DFT results

the reaction SiH3Cl* → SiH2Cl* + H* on Mo/Si-terminated tetragonal MoSi2(110) by rev-vdW-DF2 (remark: it probably has a faster way to split) → Si-H distance in the transition state (breaking bond) 2.37 Å, magnitude of the transition state's imaginary frequency (rigid slab) 115 cm-1, net Bader charge on the adsorbate in the transition state -0.57 e, zero-point correction to the forward barrier -0.08 eV
gaseous TiCl2(OtBu)⁺, singlet, cation of: (tert-butoxo)dichlorotitanium by ωB97X-D3(BJ) → Hirshfeld charge on the Ti atom 0.83 e, Hirshfeld charge on each Cl atom -0.02 e, Hirshfeld charge on the tert-butoxo ligand 0.21 e
gas-phase ion-pair formation e⁻ + Se(vinyl) → Se⁻ + C2H3⁺ + e⁻ by CCSD(T)//ωB97X-D3(BJ) (remark: not checked against measurements) → thermochemical threshold energy at 0 K 9.79 eV
gaseous neopentane, C atom (bonded to 4 C), isolated molecule by PBEsol ΔSCF on r2SCAN+rVV10 geometries → core-level C 1s binding energy (from the vacuum level, calibrated to one measured line) 290.85 eV, core-level C 1s binding-energy shift (relative to C bonded to 4 H in gaseous CH4) 0.01 eV
InGaZnO4 [P2/m], Li on Zn's site, with its cations ordered, in its lowest form at each charge by DFT-HSE06 (remark: not checked against measurements) → change in formation energy at a hydrostatic volume change of -1.5% (charge -1, Fermi level at the valence band top) -64 meV, change in formation energy at a hydrostatic volume change of +1.5% (charge -1, Fermi level at the valence band top) 52 meV, change in formation energy at -2% biaxial strain in the (001) plane (charge -1, Fermi level at the valence band top) 96 meV, change in formation energy at +2% biaxial strain in the (001) plane (charge -1, Fermi level at the valence band top) -120 meV, change in formation energy at -1% strain under uniaxial stress along [100] (charge -1, Fermi level at the valence band top) 11 meV, change in formation energy at +1% strain under uniaxial stress along [100] (charge -1, Fermi level at the valence band top) -13 meV
dissociation of BHN(C(CH3)(NCH(CH3)2))(CH(CH3)2)* into iPr-amd* and BH* on the Cu(111) surface, iPr-amd: N,N'-diisopropylacetamidinate by r2SCAN+rVV10//rev-vdW-DF2 (remark: the same calculation in rev-vdW-DF2 missed its lab check) → activation barrier from the adsorbed reactant 1.32 eV
amorphous SiO2 with 4.1 Si-CH3 per nm², Al atom (in C2H6Al; bonded to 2 C, and to O of the surface) of reacted AlMe3 (split into C2H6Al (on O) and CH3 (on Si)), coverage 0.69 per nm² by PBEsol ΔSCF on r2SCAN+rVV10 geometries (remark: its lab check passed, but had no case like this; one small patch, and a learned potential made the glass; its calibration, in a metal, may not carry over; other products may be lower) → core-level Al 2p3/2 binding energy (from the vacuum level of the adsorbate-free surface, calibrated to one measured line) 79.11 eV
HfO2/SiO2 on s-Si0.5Ge0.5(001) (pseudomorphic to Si), Si atom (bonded to 1 H at 1.49 Å, 2 Si at 2.37 to 2.43 Å and 1 Ge at 2.41 Å; 0.5 Å into the Si0.5Ge0.5 from the Si0.5Ge0.5/SiO2 interface at the channel's upper face) in a stack by PBEsol ΔSCF on HSE06 geometries (remark: atoms' shifts narrowly missed their lab check; one small model of the interface; the alloy is an ordered stand-in; the frozen core made Si's shifts 12% too large in test molecules) → core-level Si 2p binding-energy shift (relative to the mean line inside the Si0.5Ge0.5) 0.12 eV, initial-state part of the Si 2p shift (relative to the mean line inside the Si0.5Ge0.5) -0.10 eV, final-state (screening) part of the Si 2p shift (relative to the mean line inside the Si0.5Ge0.5) 0.22 eV